DFT results

Crystal  Symmetry  Theory  Result
La16MnPd31B32C16  #121  DFT-PBEsol  theoretical density 8.10 g/cm3; energy above the lowest-energy combination of other phases 25 meV atom⁻¹; DOS(EF) 0.38 per eV per atom
SrCa2Cu2  #36  DFT (r2SCAN)  theoretical density 3.28 g/cm3; energy above the lowest-energy combination of other phases 20 meV atom⁻¹; atomisation energy per atom 2.82 eV atom⁻¹; DOS(EF) 0.62 per eV per atom